3C-SiC (space group F-43m) by HSE06+BSE => refractive index at 589 nm with excitons 2.758 [expt.: refractive index = 2.65 (cubic, at 589 nm)]